1. HfSiSe in P4/nmm, No. 129: r²SCAN wavenumber of the lowest-lying optical phonon at the Brillouin zone centre (negative if imaginary) 93.18 cm⁻¹
2. ordered ZnSe₀.₂₅Te₀.₅S₀.₂₅ in Cm, No. 8: optB88-vdW harmonic mean of the directional hole effective masses 0.264 m0
3. AuPbTeF in P4/nmm, No. 129: HSE computed minimum direct energy gap 1.479 eV
4. MoFeIr₂ in P4/mmm, No. 123: GGA-PBEsol wavenumber of the lowest-lying optical phonon at the Brillouin zone centre (negative if imaginary) 101.0 cm⁻¹
5. BaAg₂Si in P6₃/mmc, No. 194: PET-MAD-S 1.6 (machine-learned potential) V/N 25.5 Å³ per atom
6. C₅H₁₀CdN₄O₄S₂ in P2₁2₁2₁, No. 19, at 6 GPa: r²SCAN+D3(BJ) V/N 9.1 Å³ per atom
7. ordered Sr₀.₅Ca₀.₅Se₂ in P4/nbm, No. 125, with the lattice vectors of SrCaTe₄: GGA-PBEsol spectral reflectance at 589 nm 23.59 %, real part of the complex refractive index at 589 nm 2.829, optical extinction coefficient at a wavelength of 589 nm 0.386, real part of the complex refractive index at 193 nm 1.209, optical extinction coefficient at a wavelength of 193 nm 1.710
8. HfSn3S7Se in R3m, -2.4% biaxial strain in the (0001) plane, other dimensions held: SCAN harmonic mean of the directional hole effective masses 0.803 m0
9. ordered PbHf₀.₆Ti₀.₄O₃ in R3m, No. 160: HSE V/N 13.5 Å³ per atom
10. Ti₈Fe₆CoIr in I4/mmm, No. 139: r²SCAN+rVV10 (remark: doubtful) magnetization M 0.13 μ_B/atom
11. MnFe₄Co₂Pt in I4/mmm, No. 139: rVV10 magnetization M 2.22 μ_B/atom
12. NbMoSi in Pnma, No. 62, at 15 GPa: OFR2 density of states N(E) averaged over approximately EF ± 0.4 eV 0.636 states/eV per atom
13. Be₂Zn₃Se₃Te₂ in R3m, No. 160: r²SCAN mass density 5.159 g/cm3, mean distance to the closest neighbouring atom 2.376 angstrom, unit-cell edge length a 4.007 angstrom, c-axis length 49.05 angstrom, mean bond length between the Be site and its 4 nearest neighbours 2.376 angstrom
14. LaYCo in Immm, No. 71: PET-OMat-S (machine-learned potential) wavenumber of the lowest-lying optical phonon at the Brillouin zone centre (negative if imaginary) 38.49 cm⁻¹
15. ordered Mg₀.₅Hg₀.₅PbP₂ in I4̄, No. 82: GGA-PBEsol V/N 26.4 Å³ per atom
16. AgSbO in Pnma: r²SCAN ΘD (elastic) 114.0 K